Calculated properties

4H-silicon carbide, phosphorus–carbon defect pair (P_Si–Cᵢ), 4H polytype, charge 0, spin 1/2, on the hexagonal site of Si, about Cs symmetry, nucleus: C with 4 Si at 1.85 to 1.89 Å, 3.76 Å from the atom with the most spin, mean of 2 alike
functional: HSE
¹³C Fermi contact term a: 22.5 MHz
axial component b of the carbon-13 hyperfine tensor (A∥ = a + 2b): 2.16 MHz
Voronoi spin population of the atom: 0.022 electrons
integrated s spin density inside the atomic PAW sphere: 0.003 electrons
atomic p spin population ρp (PAW sphere): 0.011 electrons

carbon (C) in No. 227, magnesium substitutional, charge 0, spin 1, about C3v symmetry, nucleus: C with 4 C at 1.53 to 1.55 Å, 2.3 Å from the atom with the most spin, mean of 9 alike
functional: r2SCAN on HSE06 geometries
remark: in a test radical the isotropic part was over 25% off the all-electron value
¹³C Fermi contact term a: 14.3 MHz
axial component b of the carbon-13 hyperfine tensor (A∥ = a + 2b): 2.59 MHz